First-principles data

According to r²SCAN, vacancy-assisted rhodium migration in orthorhombic IrSi (Pnma) (replacing iridium, paired with an iridium vacancy, b the shortest and c the longest axis) has a Bader charge of Rh in the lowest-energy configuration of -0.78 e, a local magnetic moment on Rh in the most stable configuration of 0 μ_B, a relaxation volume in the lowest-energy state of -4.7 Å^3, a minimum Rh-Si distance in the ground state of 2.38 angstrom and a minimum Rh-Ir distance in the ground state of 2.80 angstrom.